Simulation summary

When cyclo[CH(O)CH₂CH₂CHCHCH₂CH₂CH]* → cod* + O* on Ru(0001) (cod: 1,5-cyclooctadiene) is calculated with rev-vdW-DF2 (remark: not checked against measurements), the reaction energy with each species adsorbed separately is -1.00 eV.
We ran RPBE//rev-vdW-DF2 on the reaction CH2CHCH2* → CH2CHCH* + H* on Mo(110) (remark: not checked against measurements) and found that its reaction energy with each species adsorbed separately is -0.35 eV.